Calculated properties

PBEsol on r2SCAN geometries gives W dissolved in TiC in Fm3̄m (element-rich limits at μ_i = μ_i(pure element) or where a vacancy formation energy reaches zero, other compounds neglected) (remark: not checked against measurements; a lower, disordered structure isn't counted; this route is in doubt) an equilibrium activation energy of diffusion as an interstitial, from its most stable site (Ti-rich) of 11.31 eV and an equilibrium activation energy of diffusion as an interstitial, from its most stable site (C-rich) of 11.98 eV. PBEsol on r2SCAN geometries predicts that Li dissolved in Ta₂N in P3̄1m (element-rich limits at μ_i = μ_i(pure element) or where a vacancy formation energy reaches zero, other compounds neglected) (remark: not checked against measurements) has an equilibrium activation energy of diffusion as an interstitial, from its most stable site (Ta-rich) of 4.64 eV and an equilibrium activation energy of diffusion as an interstitial, from its most stable site (N-rich) of 6.23 eV. RPBE on r2SCAN geometries predicts that Li dissolved in WN in Pm3̄m (element-rich limits at μ_i = μ_i(pure element) or where a vacancy formation energy reaches zero, other compounds neglected) (remark: not checked against measurements) has an equilibrium activation energy of diffusion as an interstitial, from its most stable site (W-rich) of 6.83 eV and an equilibrium activation energy of diffusion as an interstitial, from its most stable site (N-rich) of 6.83 eV. r2SCAN gives Ru dissolved in TaN in P6̄m2 (element-rich limits at μ_i = μ_i(pure element) or where a vacancy formation energy reaches zero, other compounds neglected) (remark: not checked against measurements) an equilibrium activation energy of diffusion as an interstitial, from its most stable site (Ta-rich) of 9.71 eV and an equilibrium activation energy of diffusion as an interstitial, from its most stable site (N-rich) of 12.37 eV. RPBE on r2SCAN geometries predicts that Zn dissolved in Ti₅Si₃ in P6₃/mcm (element-rich limits at μ_i = μ_i(pure element) or where a vacancy formation energy reaches zero, other compounds neglected) (remark: not checked against measurements) has an equilibrium activation energy of diffusion as an interstitial, from its most stable site (Ti-rich) of 2.52 eV and an equilibrium activation energy of diffusion as an interstitial, from its most stable site (Si-rich) of 1.78 eV. RPBE on r2SCAN geometries predicts that Ga dissolved in TiSi₂ in Fddd (element-rich limits at μ_i = μ_i(pure element) or where a vacancy formation energy reaches zero, other compounds neglected) (remark: not checked against measurements) has an equilibrium activation energy of diffusion as an interstitial, from its most stable site (Ti-rich) of 3.44 eV and an equilibrium activation energy of diffusion as an interstitial, from its most stable site (Si-rich) of 2.67 eV. r2SCAN gives Li dissolved in HfN in Fm3̄m (element-rich limits at μ_i = μ_i(pure element) or where a vacancy formation energy reaches zero, other compounds neglected) (remark: not checked against measurements) an equilibrium activation energy of diffusion as an interstitial, from its most stable site (Hf-rich) of 6.58 eV and an equilibrium activation energy of diffusion as an interstitial, from its most stable site (N-rich) of 7.46 eV. RPBE on r2SCAN geometries predicts that Ni dissolved in Mo₂C in Pbcn (element-rich limits at μ_i = μ_i(pure element) or where a vacancy formation energy reaches zero, other compounds neglected) (remark: not checked against measurements) has an equilibrium activation energy of diffusion as an interstitial, from its most stable site (Mo-rich) of 3.57 eV and an equilibrium activation energy of diffusion as an interstitial, from its most stable site (C-rich) of 3.85 eV.